Computed values

barium disilicide in P4332, no. 212 / PBE+D3(BJ) (remark: doubtful: it includes the strain energy of another functional's geometry) / structural energy difference relative to the Pnma form: -34.54 meV/atom
AgTe in F-43m, no. 216 / LDA (remark: doubtful: it includes the strain energy of another functional's geometry) / structural energy difference relative to the Pnma form: 81.31 meV/atom
calcium hydride in P42/mnm, no. 136 / PET-MAD-S 1.6 (machine-learned potential) / structural energy difference relative to the Pnma form: 115.2 meV/atom
B20 nickel monosilicide in P213, no. 198 / MACE-MPA-0 (machine-learned potential) / structural energy difference relative to the Pnma form: 53.20 meV/atom